Computed values

* an α-In2Se3-type monolayer of GaInSSe2 (Se-Ga-S-In-Se from the bottom), the polar form is the one with its fourfold metal below, in a form with sixfold metals and the middle anion centred (AbCaB), on its own relaxed lattice: DFT-PBEsol (remark: not checked against measurements) energy relative to the polar phase 512.64 meV per 5-atom cell
* the reaction SiH3Cl* → SiH2Cl* + H* on Ni/Si-terminated NiSi(111) precovered with 1.9 acac per nm², 1.54 nm² cell, acac: acetylacetonate: rev-vdW-DF2 (remark: getting through the layer probably has a higher barrier) TS Si···H distance (bond cleavage) 2.09 Å, magnitude of the imaginary frequency at the transition state in the rigid-slab approximation 272 cm⁻¹, q<sub>Bader</sub>(ads) at the TS -0.17 e, ZPE difference between transition state and initial state -0.07 eV
* sinoite (disilicon dinitride oxide), F<sub>O</sub>-P<sub>Si</sub> pair, lowest-energy structure taken separately for each charge: DFT-r2SCAN (remark: not checked against measurements) (0/2-) defect level above the top of the valence band 4.53 eV, pressure coefficient of ε(0/-2) − E<sub>V</sub> 37 meV/GPa, pressure coefficient of the (0/-2) transition level relative to the conduction band, as depth below the CBM 30 meV/GPa
* the reaction Rh(cod)(Cp)* + O* → Rh(cod)* + cyclo[CH(O)CHCHCHCH]* on Rh(100), cod: 1,5-cyclooctadiene: optB88-vdW//rev-vdW-DF2 (remark: the same calculation in rev-vdW-DF2 missed its lab check; the path may rise further; the barrier may be too low, as DFT didn't follow the whole path; only an estimate, as no saddle converged) activation energy E<sub>a</sub> (reference: reactants adsorbed separately) 0.58 eV